Computed values

| Compound | Space group | Theory | Result |
|---|---|---|---|
| Zr4Mn7Ge6 | Im-3m | r2SCAN | PDOS(E_F) of zirconium 4d orbitals per eV per atom of Zr 0.76; PDOS(E_F) of manganese 3d orbitals per eV per atom of Mn 0.69; PDOS(E_F) of germanium 4s orbitals per eV per atom of Ge 0.023; PDOS(E_F) of germanium 4p orbitals per eV per atom of Ge 0.19 |
| CsCl-type PuRu | - | r2SCAN | PDOS(E_F) of plutonium 6d orbitals per eV per atom of Pu 0.30; PDOS(E_F) of plutonium 5f orbitals per eV per atom of Pu 2.08; PDOS(E_F) of ruthenium 4d orbitals per eV per atom of Ru 0.58 |